First-principles data

The etch step (*Ge)2GeBr2 + HBr(g) → (*Ge)GeBr3 + *GeH (HBr breaking the Ge-Ge back bond; once the site has reacted with 1 HBr) on slab of Ge(111) whose top-layer atoms are each capped with one H (simulation box with 1.25 nm² in-plane area) was studied in r²SCAN+rVV10, where its Ge-Br distance at the transition state (a bond that the reaction forms) equals 3.08 Å, its Ge-H distance at the transition state (a bond that the reaction forms) equals 1.88 Å, its scissile Br–H bond length in the transition structure equals 2.01 Å, its TS bond distance of the Ge–Ge bond cleaved in the reaction equals 3.04 Å and its lower limit of the transition-state imaginary vibrational frequency equals 764 cm^-1.